Tm2Au2In [P4/mbm]
functional: r2SCAN
interband ε2 (0.5 eV): 57
interband ε2 (0.75 eV): 53
interband ε2 (1 eV): 43
interband ε2 (1.25 eV): 31
interband ε2 (1.5 eV): 22
interband ε2 (2 eV): 16

ordered Mg1.5Zn0.5Pt [Cmmm, no. 65]
functional: r2SCAN
interband ε2 (0.5 eV): 70
interband ε2 (0.75 eV): 76
interband ε2 (1 eV): 48
interband ε2 (1.25 eV): 30
interband ε2 (1.5 eV): 23
interband ε2 (2 eV): 11

LiIrPt2 [Cmmm, no. 65]
functional: r2SCAN
interband ε2 (3 eV): 9.7
interband ε2 (5 eV): 6.2

Sr2CuAu4Zn3 [P-4m2, no. 115]
functional: r2SCAN
interband ε2 (3 eV): 5.3
interband ε2 (5 eV): 4.3